First-principles data

harmonic transition-state theory on r2SCAN+rVV10//rev-vdW-DF2 predicts that the surface step MoO₂Br₂* + Al* → MoO₂Br* + AlBr* on the (321) face of molybdenum (remark: the same calculation in rev-vdW-DF2 missed its lab check on barriers; the barrier may be too low, as DFT didn't follow the whole path) has a log₁₀(k_1/s⁻¹), forward step, per site with θ = 1 for each adsorbed reactant, T = 200 °C of 6.3, a log₁₀(k_1/s⁻¹), forward step, per site with θ = 1 for each adsorbed reactant, T = 300 °C of 7.5, a log₁₀(k_1/s⁻¹), forward step, per site with θ = 1 for each adsorbed reactant, T = 400 °C of 8.3 and a log10 of the site-normalized backward rate constant in s⁻¹ at unit coverages, 300 °C of 6.1. rev-vdW-DF2 predicts that substitutional Re on the B site (Re_B) in freestanding monolayer h-BN (remark: the conduction band edge is a weakly bound state; such values missed their lab check) has a (0/+1) donor level below the conduction band of 3.23 eV and a (-1/0) acceptor level below the conduction band of 0.31 eV. HSE06 predicts that Co_W–V_Se complex in free-standing monolayer 2H-WSe₂ (remark: a charge is only barely stable; such values missed their lab check) has a (-2/-1) double acceptor level above the valence band of 2.05 eV, a (-2/-1) double acceptor level below the conduction band of 0.02 eV and a (-1/-2) transition level referenced to vacuum of -3.42 eV. r2SCAN gives cubic La₃Ga (Pm-3m, cubic) (remark: the lattice has imaginary phonons at 295 K in one or more functionals) a unit-cell parameter a of 4.937 angstrom. scalar-relativistic ωB97M-V gives a pair of neutral C and Pt atoms in vacuum (zero of energy at infinitely separated atoms, lowest electronic state obtained) (remark: not checked against measurements; lacks spin-orbit coupling, which matters here) a V(r = 1.4 Å) of -3.130 eV and a V(r = 1.5 Å) of -5.011 eV. PBE0-D3(BJ)//ωB97X-D3(BJ) predicts that the gas-phase dissociation Al(vinyl)3 → Al(vinyl)2 + C2H3 (remark: not checked against measurements) has a BDE(0 K) of 3.76 eV. DD-PBE0 on HSE06 geometries predicts that Cu on Zn's site next to interstitial H in wurtzite ZnO (P63mc) (charge +1, spin 1/2, about Cs symmetry, nucleus: Cu with 3 O at 1.84 to 1.90 Å and 1 H at 1.99 Å, part of the defect and with the most spin) (remark: transition-metal guests' couplings missed their lab check; much of the isotropic part may be the PAW potential's error; the orbital term is left out, and may be large) has an isotropic hyperfine coupling constant a_iso for ⁶³Cu of -209 MHz. RPBE//rev-vdW-DF2 predicts that the reaction hfac* → CF2C(O)CHC(CF3)O* + F* on Ru(0001) (hfac: hexafluoroacetylacetonate) (remark: not checked against measurements) has a reaction energy for separately adsorbed reactants and products of -0.45 eV. scalar-relativistic PBE0 gives a pair of neutral Na and Co atoms in vacuum (zero of energy at infinitely separated atoms, lowest electronic state obtained) (remark: not checked against measurements) a V(r = 1.6 Å) of 3.236 eV, a V(r = 1.8 Å) of 1.095 eV, a V(r = 2 Å) of -0.017 eV and a V(r = 2.2 Å) of -0.602 eV. CCSD(T)//PBE0-D3(BJ) predicts that the gas-phase reaction SnH3Me → SnH3 + Me has a bond-breaking enthalpy at 298 K of 288.1 kJ/mol. transition-state theory on r2SCAN+rVV10 gives one Ar atom in organosilicate glass (SiCOH) with CH2 as a quarter of its bridges (modelled as Si32C16O48H32) (at one cell's bottleneck, in a ring of 10 Si, 3 C and 7 O atoms, centred 1.68 Å from the nearest atom of the undisturbed glass, closest contact Ar to H 2.31 Å) (remark: not checked against measurements; the glass is a bond-switching model; uncertain by an order of magnitude or more; a real film may be far more permeable) a log10 permeability coefficient (mol m⁻¹ s⁻¹ Pa⁻¹) for that cell at 200 °C, dilute gas of -25.8 and a log10 permeability coefficient (mol m⁻¹ s⁻¹ Pa⁻¹) for that cell at 400 °C, dilute gas of -22.3. r2SCAN+rVV10 predicts that a full inhibitor layer of butylphosphonic acid (bound by BuPO3H2 → PC4H10O3* + ½ H2) on clean TiN(100) (A = 1.78 nm², θ = 5.6 molecules nm⁻²) (remark: its electronic state is in doubt) has a surface work function of 3.18 eV. r2SCAN-D4/SMD//B3LYP-D4 with no outer waters predicts that the aqueous conversion of [Cu(C3H4N2)(H2O)3]⁺ (roughly seesaw, singlet, ligand bound by 1 ring N, protonated at ring N) to [Cu(C3H4N2)(H2O)2]⁺ (T-shaped, singlet, ligand bound by 1 ring N, protonated at ring N) (balanced by liquid water; ligand, in any protonation state: pyrazole) (remark: not checked against measurements) has a standard Gibbs energy change at 25 °C of -5.3 kJ/mol. HSE06 on r2SCAN geometries gives a Zn atom (neighbours O at 1.92, 1.93 and 2.04 Å; H at 1.70 Å; nearest metal Zn at 2.94 Å; 1.7 Å from the defect) at an O vacancy holding two H (charge 0; as two H on metals; the missing O was bonded to 2 In and 2 Zn; nearest metals Zn at 2.1 Å, Zn at 2.2 Å, In at 2.2 Å, In at 2.5 Å and Zn at 3.5 Å) in amorphous oxide with a metal composition of In:Ga:Zn = 1:1:2 (remark: such values missed their lab check; a learned potential made the glass) a ⁶⁷Zn NQCC (C_Q) of 14.8 MHz and a quadrupolar asymmetry parameter η_Q of 0.58. RPBE//rev-vdW-DF2 gives the reaction Rh(acac)3(g) → Rh(s) + 27/4 C(s) + 3 CO2(g) + 21/4 CH4(g) (acac: acetylacetonate) (remark: this method missed its lab check, putting depositions too far uphill) a ZPE-uncorrected reaction energy (electronic energies only) of -4.95 eV, a reaction Gibbs energy at 200 °C with all gaseous species at partial pressures of 1 bar of -10.05 eV, a reaction Gibbs energy at 300 °C with all gaseous species at partial pressures of 1 bar of -11.01 eV and a reaction Gibbs energy at 400 °C with all gaseous species at partial pressures of 1 bar of -11.94 eV. r2SCAN+rVV10 predicts that the reaction C5H13O2Si* + H* → C3H8 + C2H6O2Si* at a full inhibitor layer of trimethoxy(propyl)silane (bound by Si(nPr)(OMe)3 + H* → SiC5H13O2* + CH4O; 2.8 per nm²) on a-SiO₂ (4.1 OH/nm²) (lateral cell area: 1.45 nm²) (remark: one patch of a glass that a learned potential made; the slab has a lower form) has a H–C separation at the saddle point for the bond that forms of 1.31 angstrom, a d_TS(Si–C) of the bond cleaved in the reaction of 2.15 angstrom, a d_TS(O–H) of the bond cleaved in the reaction of 1.30 angstrom, a lower bound on the magnitude of the imaginary vibrational frequency at the transition state of 954 cm^-1 and a zero-point energy correction to the activation energy of -0.12 eV.